Computed values

At the transition-state theory on r2SCAN+rVV10 level, the reaction HfCp(OMe)3 → HfC8H14O3(H)* (in which the surface's O-H bond parts, with what it took from the surface in brackets; HfCp(OMe)3 = (cyclopentadienyl)trimethoxohafnium) on a-Ta2O5 slab with 4.7 surface OH per nm² (1.27 nm² cell, gas at 10 Pa) (remark: this method missed its lab check on sticking probabilities; from a constrained structure, not a true saddle; includes a rearrangement of the surface; one patch of a glass that a learned potential made; the product can fall back, so it assumes a further step that takes 1 s; the slab has a lower form; with estimated vibrations) shows a log10(r_net / s⁻¹) per site at 150 °C, competing reactions neglected of 0.8, a log10(r_net / s⁻¹) per site at 250 °C, competing reactions neglected of 0.8, a log10(r_net / s⁻¹) per site at 350 °C, competing reactions neglected of -1.6 and a log10(r_net / s⁻¹) per site at 450 °C, competing reactions neglected of -4.1.
According to transition-state theory on r2SCAN+rVV10, the reaction Mo(cht)(CO)3 → C10H7MoO3* + H* (by C-H scission; Mo(cht)(CO)3 = tricarbonyl(cycloheptatriene)molybdenum) at a full inhibitor layer of acetylacetone (enol) (bound by Hacac → C5H7O2* + ½ H2; 2.7 per nm²) on clean W(110) surface (1.48 nm² cell, gas at 10 Pa) (remark: not checked against measurements; a product has no bond to the surface, and might desorb; with estimated vibrations) has a log10(r_net / s⁻¹) per site at 150 °C, competing reactions neglected of -28.5, a log10(r_net / s⁻¹) per site at 250 °C, competing reactions neglected of -23.9 and a log10(r_net / s⁻¹) per site at 350 °C, competing reactions neglected of -20.8.
According to transition-state theory on r2SCAN+rVV10, the reaction MoOF4 → MoOF3* + F* on clean Pt(111) surface (1.07 nm² cell, gas at 10 Pa) (remark: this method missed its lab check on sticking probabilities; its electronic state is in doubt; the product can fall back, so it assumes a further step that takes 1 s; the product is barely a minimum) has a log10(r_net / s⁻¹) per site at 150 °C, competing reactions neglected of -13.4, a log10(r_net / s⁻¹) per site at 250 °C, competing reactions neglected of -13.1, a log10(r_net / s⁻¹) per site at 350 °C, competing reactions neglected of -12.9 and a log10(r_net / s⁻¹) per site at 450 °C, competing reactions neglected of -12.8.
According to transition-state theory on r2SCAN+rVV10, the reaction HfCp(NMe2)3 → Hf(C5H5)(NMe2)2* + NMe2* (HfCp(NMe2)3 = (cyclopentadienyl)tris(dimethylamido)hafnium) on bare Ru(0001) (1.01 nm² cell, gas at 10 Pa) (remark: this method missed its lab check on sticking probabilities; crowded by its periodic images; the product can fall back, so it assumes a further step that takes 1 s; with estimated vibrations) has a log10(r_net / s⁻¹) per site at 150 °C, competing reactions neglected of -7.2, a log10(r_net / s⁻¹) per site at 250 °C, competing reactions neglected of -5.9, a log10(r_net / s⁻¹) per site at 350 °C, competing reactions neglected of -5.0 and a log10(r_net / s⁻¹) per site at 450 °C, competing reactions neglected of -4.4.
At the transition-state theory on optB88-vdW//r2SCAN+rVV10 level, the reaction O-H* + Hf(MeCp)2Me2 → O-Hf(MeCp)Me2* + MeCpH (Hf(MeCp)2Me2 = dimethylbis(methylcyclopentadienyl)hafnium) at a full inhibitor layer of (dimethylamino)trimethylsilane (bound by SiMe3(NMe2) + H* → SiC3H9* + C2H7N; 2.5 per nm²) on amorphous HfO2 with 6.7 OH per nm² (1.19 nm² cell, gas at 10 Pa) (remark: not checked against measurements; from a constrained structure, not a true saddle; one patch of a glass that a learned potential made; the final products' energy is unknown; with estimated vibrations) shows a log10(r_net / s⁻¹) per site at 150 °C, competing reactions neglected of -35.9, a log10(r_net / s⁻¹) per site at 250 °C, competing reactions neglected of -29.6 and a log10(r_net / s⁻¹) per site at 350 °C, competing reactions neglected of -25.3.
According to transition-state theory on rev-vdW-DF2//r2SCAN+rVV10, the reaction O-H* + Ru(PhEt)(Et-chd) → O-Ru(PhEt)(Et-chd·H)* (Ru(PhEt)(Et-chd) = (1-ethyl-1,4-cyclohexadiene)(ethylbenzene)ruthenium) at a full inhibitor layer of acetic acid (bound by AcOH + OH* → C2H3O2* + H2O; 3.4 per nm²) on a-SiO2 slab with 4.1 surface OH per nm² (1.45 nm² cell, gas at 10 Pa) (remark: not checked against measurements; a spectator ligand has slipped on or left its metal; an unconfirmed saddle; one patch of a glass that a learned potential made; the product can fall back, so it assumes a further step that takes 1 s; the slab has a lower form; with estimated vibrations) has a log10(r_net / s⁻¹) per site at 150 °C, competing reactions neglected of -34.0, a log10(r_net / s⁻¹) per site at 250 °C, competing reactions neglected of -30.7 and a log10(r_net / s⁻¹) per site at 350 °C, competing reactions neglected of -28.4.
According to transition-state theory on optB88-vdW//r2SCAN+rVV10, the reaction O-H* + Ru(tmm)(CO)3 → O-Ru(CO)3(tmm·H)* (Ru(tmm)(CO)3 = tricarbonyl(trimethylenemethane)ruthenium) at a full inhibitor layer of 3-hexyne (bound by hexyne + H* → C6H11*; 2.8 per nm²) on Cu2O(100) slab with 5.6 bridge-bonded OH per nm² (native Cu oxide model) (1.43 nm² cell, gas at 10 Pa) (remark: not checked against measurements; the product can fall back, so it assumes a further step that takes 1 s; with estimated vibrations) has a log10(r_net / s⁻¹) per site at 150 °C, competing reactions neglected of -32.2, a log10(r_net / s⁻¹) per site at 250 °C, competing reactions neglected of -28.7 and a log10(r_net / s⁻¹) per site at 350 °C, competing reactions neglected of -26.3.
At the transition-state theory on optB88-vdW//r2SCAN+rVV10 level, the reaction Hf(NMe2)4 → C8H23HfN4* + H* (by C-H scission; Hf(NMe2)4 = tetrakis(dimethylamido)hafnium) at a full inhibitor layer of butanethiol (bound by BuSH → C4H9S* + ½ H2; 6.1 per nm²), less one molecule per cell, on clean Cu(111) surface (1.48 nm² cell, gas at 10 Pa) (remark: not checked against measurements; a higher saddle may lie on the way; a product has no bond to the surface, and might desorb; with estimated vibrations) shows a log10(r_net / s⁻¹) per site at 150 °C, competing reactions neglected of -28.9, a log10(r_net / s⁻¹) per site at 250 °C, competing reactions neglected of -24.4 and a log10(r_net / s⁻¹) per site at 350 °C, competing reactions neglected of -21.3.